First-principles data

crystal  functional  remark  energy of formation from HF(g), SiH4(g) and H2(g) [eV]
SiHF* on Si-terminated CoSi2(111)  optB88-vdW//rev-vdW-DF2  the same calculation in rev-vdW-DF2 missed its lab check  -1.92